DFT results

Formula & System & Functional & Remark & Quadrupole coupling constant C_Q of ¹¹⁵In [MHz] \\
\hline
underdense amorphous InGaZnO$_4$ of density 5.24 g/cm³ & In atom (bonded to 5 O; 2.53 Å from the defect) at an O vacancy holding one H (charge -1; as H on metal; the missing O was bonded to 2 In and 1 Ga; nearest metals In at 1.6 Å, In at 2.0 Å, In at 2.9 Å, In at 3.5 Å and Ga at 3.5 Å) & HSE06 on r2SCAN geometries & such values missed their lab check, which had only other elements; a learned potential made the glass; metals trap two of the electrons, and in HSE06 such forms are almost never as stable as charge +1 & -160 \\